DFT results

At the DD-RSH-CAM level, W on Si's site in 4H-SiC (P63mc) (on the 2a site with 4 C neighbours at a mean 1.88 Å) shows an emission width at 300 K (hole capture at charge 0) of 0.43 eV.
At the DD-RSH-CAM level, interstitial Cr in tetragonal PbTiO3 (P4mm) (remark: a lower state may be missing; this method missed its lab check on levels) shows an emission width at 300 K (electron capture at charge +3) of 0.51 eV.
According to hybrid DFT (HSE06), the point defect Na$_{Zr}$ in t-ZrO$_{2}$ has an emission width at 300 K (electron capture at charge +3) of 0.84 eV.
According to hybrid DFT (HSE06), the point defect As$_{Ta}$ in B-Ta$_{2}$O$_{5}$ (remark: a charge may not be stable) has an emission width at 300 K (electron capture at charge +1) of 0.79 eV.
At the DD-RSH-CAM level, Ti on Al's site in zinc-blende AlAs (F-43m) (remark: this method missed its lab check on levels) shows an emission width at 300 K (hole capture at charge -1) of 0.24 eV.
According to DD-RSH-CAM, the point defect N$_{O}$ in YAG (Y$_{3}$Al$_{5}$O$_{12}$) (remark: this method missed its lab check on levels) has an emission width at 300 K (hole capture at charge -1) of 0.77 eV.
According to hybrid DFT (HSE06), the point defect Pd$_{In}$ in c-In$_{2}$O$_{3}$ (Wyckoff 8a site, 6-fold coordinated by O, mean neighbour distance 2.18 Å) has an emission width at 300 K (hole capture at charge 0) of 0.66 eV.
According to DD-RSH-CAM, the point defect W$_{i}$ in zinc-blende AlSb (remark: a lower state may be missing; a less sure level; this method missed its lab check on levels) has an emission width at 300 K (electron capture at charge +1) of 0.21 eV.